Q: What does hybrid DFT (HSE06) give for Zn replacing C in 4H-SiC (at the 2b Wyckoff position with 4 Si nearest neighbours, average distance 1.88 Å)?
A: The distance from the Zn atom to its nearest neighbour, C (charge +4) is 2.13 Å, the displacement of the Zn atom from the lattice site (charge +4) is 1.32 Å, the distance from the Zn atom to its nearest neighbour, Si (charge +3) is 2.23 Å, the displacement of the Zn atom from the lattice site (charge +3) is 0.14 Å, the distance from the Zn atom to its nearest neighbour, Si (charge +2) is 2.22 Å and the displacement of the Zn atom from the lattice site (charge +2) is 0.10 Å.